When the band of the O-H stretch of OH bonded to Hf (the highest in wavenumber of 3 such; one mode per cell) at the reacting site before the step Hf-O-H* + HfCl4 → Hf-O-HfCl3* + HCl (earlier: HfCl4 binds at O-H and loses Cl as HCl, then H2O replaces the grafted group's Cl with OH, releasing HCl (three times)) on OH-terminated α-cristobalite SiO2(101) with 4.9 single Si-OH groups per nm² (1.6 nm² cell) is calculated with rev-vdW-DF2 (remark: not checked against measurements), the infrared intensity (per cell, field normal to the surface) is 99 km/mol.